Simulation summary

When BaSrTi2O6 (Fm-3m) (+0.75% uniaxial strain along [111]) is calculated with PBEsol, the effective mass of electrons is 0.56 mₑ.

When BeZnSeTe (P3m1) is calculated with r²SCAN+D3(BJ), the direction-averaged hole mass mh (harmonic mean) is 0.354 mₑ.

We ran r²SCAN on ordered Sn0.5Si0.5O2 (P21) (+3.6% uniaxial strain along [100], other dimensions held) and found that its mean nearest-neighbor separation is 1.736 Å, its shortest Si–neighbor distance in the first coordination shell is 1.614 Å and its maximum first-shell bond length around silicon is 1.635 Å.

We ran HSEsol on RbFeCl3 (P63/mmc) (+2% biaxial strain in the (0001) plane) and found that its total magnetic moment per atom is 0.80 μB/atom.

When Ta2VN3 (P-6) (-2.25% biaxial strain in the (0001) plane, other dimensions held) is calculated with PBEsol, the total energy per atom referenced to zero strain is 26.13 meV/atom and the avg. in-plane stress (+ = tension) is -18.56 GPa.

We ran r²SCAN+rVV10 on MoPBr (P-6m2) (at 3 GPa) and found that its D(E) averaged from about 0.2 eV below to about 0.2 eV above EF is 0.815 states/eV per atom.

When CdCuO2 (P4/mmm) is calculated with PBEsol, the stiffness matrix element C13 is 135.3 GPa, the stiffness matrix element C33 is 219.7 GPa, the stiffness matrix element C44 is 40.06 GPa, the Poisson's ratio from the Hill-averaged bulk and shear moduli is 0.387, the longitudinal sound speed in the polycrystalline material is 5.309 km/s and the polycrystalline transverse sound velocity is 2.279 km/s.

We ran PET-OMAD-S (machine-learned potential) on ZrSn3Se8 (R-3m) (on the lattice of ZrSn3S8) and found that its Voigt–Reuss–Hill shear modulus is 26.72 GPa, its VRH Young's modulus is 69.17 GPa, its stiffness matrix element C11 is 102.4 GPa, its stiffness matrix element C12 is 41.08 GPa, its stiffness matrix element C13 is 32.71 GPa and its stiffness matrix element C33 is 89.07 GPa.